Simulation summary

Calculations on MnCo₄Al₂In [Pmmm] with PBEsol yield an energy of formation of -0.23 eV/atom.

Calculations on C₁₀H₈As₃O₆V [C2] with r²SCAN+D3(BJ)-ATM yield a mean electron mass of 1.07 m_e.

With vdW-DF, we obtain for SrNiMnGe2 [I-4m2] a net moment of 0.56 μB/atom.

With r²SCAN, we obtain for Pt₅AlGe [P4/mmm] (on the lattice of Pt5InGe) a mean distance to the nearest neighbour of 2.642 Å and a mean distance from the Al site to its 12 nearest neighbours of 2.803 Å.

With r²SCAN, we obtain for Ba₂SrPbTe₄ [P2/m] (remark: doubtful) a mean electron mass of 0.41 m_e.

Calculations on Cd₃SnTe₃S [Cm] (on the lattice of Pb3SnTe3S) with HSE06 yield a theoretical smallest direct gap of 1.069 eV.

Calculations on Ni₆CuAgAl₄ [I4/mmm] with LDA (VWN) yield a density of states within about 0.4 eV of the Fermi level of 0.478 states/eV per atom.

With G0W0+BSE, we obtain for body-centered cubic SF₆ a binding energy of the lowest direct exciton of 4.785 eV, an energy of the lowest bright exciton of 10.32 eV and a refractive index at 589 nm with excitons of 1.319.

With r²SCAN, we obtain for Ta₄Os [I4/m] a bulk modulus of 241 GPa.

Calculations on Ag₂In₄BiSbSe₄ [C222] (on the lattice of Ag2In4BiSbTe4) with LDA yield a theoretical band gap of 0.00 eV.

Calculations on BaMgTe₂ [P4/mmm] with SCAN yield an energy of formation of -1.22 eV/atom.

With HSE06, we obtain for NaUN4 [R-3m] an energy of formation of 0.76 eV/atom.

Calculations on KAgO₂ [Pmmm] with SCAN yield a hole mass (harmonic mean over directions) of 1.673 m_e.

Calculations on Cu₂GaFeO₄ [P-6m2] with HSE06 yield a theoretical band gap of 1.77 eV. In the lab, CuGa0.5Fe0.5O2 (alloy, delafossite, R-3m) shows an optical gap of 3.4 eV (film, direct).

Calculations on CsRbMgCrH₆ [P3m1] (spins alternating (10-11) planes) with HSE06 yield a largest spin moment on one atom of 1.993 μB.

Calculations on Cu₄CoSi₂S₇ [C2] with PBEsol+SOC (remark: not the ground state) yield a net moment of 0.21 μB/atom.